DFT results

Crystal & Case & Theory & Remark & N 1s CLS (ref.: N bonded to 2 C and 1 Si in BDMADMS gas) [eV] \\
\hline
bare, unpassivated amorphous InGaZnO4 & N atom (bonded to 2 C and Si, and to Zn of the surface; one of 2 alike) of intact adsorbed SiMe2(NMe2)2, areal coverage of 0.86 per square nanometer & PBEsol ΔSCF on r2SCAN+rVV10 geometries & not checked against measurements; one small patch, and a learned potential made the glass & 2.05 \\